Computed values

[DFT-LDA] MgZn3O4 in No. 8, (0 1 0) slab, 8.1 Å thick film: ionization potential = 6.2 eV